First-principles data

TiNb2O7 (P1)
functional: HSE
formation energy per atom: -2.89 eV atom⁻¹

ordered In0.5Ga0.5S (R3m), bands: hse06, direction: fastest, kelvin: 300, field: 100, length: 50, height: 0.8
functional: ensemble Monte Carlo (on r²SCAN's valleys corrected by HSE06, with an input set by hand)
remark: with an input chosen by hand
electron v_d,max: 1.24 10⁷ cm/s
E-field to attain 90% of max. electron velocity: 50 kV/cm
electric field at peak electron drift velocity: 74 kV/cm
electron velocity roll-off from the peak field E_p to 2E_p: 30 %
electron drift velocity at 100 kV/cm: 1.14 10⁷ cm/s
average energy per electron in an electric field of 100 kV/cm: 0.319 eV

copper antimony ditelluride (Pnma)
functional: HSE06+D3
average volume per atom: 27.1 Å³ per atom

MgHfN2 (R-3m)
functional: r²SCAN
formation energy per atom: -1.67 eV atom⁻¹

SmYbHf2Si8C3N11 (P1)
functional: r²SCAN
bulk modulus B: 201 GPa

TcGa2Sn (P4_2/mnm)
functional: r²SCAN+rVV10
G: 62 GPa
E-modulus: 158 GPa

Ag2Zr(PO4)2 (P-3)
functional: r²SCAN+rVV10
net spin moment: 0.00 μ_B/atom

Mo7N6 (R-3m), spin-orbit: if heavy
functional: phonons alone in r²SCAN, at 300 K
intrinsic (phonon-limited) resistivity ρ_e-ph at T = 300 K (r²SCAN plus SOC correction, if any): 36.77 μΩ·cm
conduction-electron mean free path at 300 K calculated with r2SCAN plus any correction for spin-orbit interaction: 2.7 nm